crystal  space group  system  method  remark  result
interstitial Ag in PSG, P/Si = 0.125  -  charge q = +1, average of all cells  r²SCAN  the glass is a bond-switching model  Bader net charge qB of Ag at the initial site of the migration path 0.77 e; M_tot (initial state of migration) 0.0 μB; minimum Ag–neighbour separation at the beginning of the migration path 2.23 Å; initial-state strain energy of the glass matrix for migration 0.34 eV
interstitially incorporated Ag in amorphous ZrB2  -  atom relaxed after insertion at the largest voids, unweighted mean over sites  r²SCAN  a learned potential made the glass  Bader charge of Ag at rest -0.55 e; VB(Ag), relaxed site 17.9 Å^3; local magnetic moment of Ag in the relaxed position 0 μB; shortest Ag–X distance (X = any atom), relaxed geometry 2.25 Å
NiSi2  Fm-3m  Ag on Si's site  r²SCAN  -  QTAIM atomic charge q(Ag) -0.16 e; Ag magnetic moment 0 μB; trace of the relaxation volume tensor 1.6 Å^3; d_min(Ag-Ni) 2.52 Å; d_min(Ag-Si) 2.65 Å
Al1 Ir1  Pm-3m  Ag_Ir  r²SCAN  -  QTAIM atomic charge q(Ag) -0.98 e; Ag magnetic moment 0 μB; trace of the relaxation volume tensor 4.1 Å^3; d_min(Ag-Al) 2.60 Å; d_min(Ag-Ir) 3.02 Å